Calculated properties

compound & space group & method & remark & result \\
\hline
Zr₂MnCo₆Sn₃ & Immm, No. 71 & HSE06 hybrid DFT & - & density of states within about 0.4 eV of the Fermi energy 0.441 states/eV per atom; spin polarization around the Fermi energy -43.14 %; maximum site-projected spin moment 4.082 μB \\
Cu4Sn & I4/m & DFT-LDA & - & density of states within about 0.4 eV of the Fermi energy 0.266 states/eV per atom \\
Fe₄Si₃Ge & Im-3m, No. 229 & DFT (PBEsol) & doubtful & density of states within about 0.4 eV of the Fermi energy 0.511 states/eV per atom \\
Ba₃MgAg₂ & P4/mmm, No. 123 & HISS & - & density of states within about 0.4 eV of the Fermi energy 0.818 states/eV per atom \\
Al₃InN₂PAs & Pmm2, No. 25 & DFT (PBEsol) & - & density of states within about 0.4 eV of the Fermi energy 0.208 states/eV per atom; highest zone-center phonon frequency of the computed cell 600.7 1/cm; energy of mixing ΔE_mix (reference states: In₄N₂PAs and Al₄N₂PAs, both in space group Pmm2) -6.242 meV atom⁻¹ \\
GeSn₂ & P3m1, No. 156 & HISS & - & density of states within about 0.4 eV of the Fermi energy 0.053 states/eV per atom \\
Hf₂V₄CN₅ & P3m1, No. 156 & DFT (PBEsol) & - & density of states within about 0.4 eV of the Fermi energy 0.626 states/eV per atom; Hill shear modulus 161.6 GPa; Hill-averaged Young's modulus 411.4 GPa; elastic modulus C11 498.4 GPa; elastic modulus C12 200.8 GPa; elastic modulus C13 203.3 GPa \\
AlB2-type TaB2 & P6/mmm & optB88-vdW & - & density of states within about 0.4 eV of the Fermi energy 0.345 states/eV per atom \\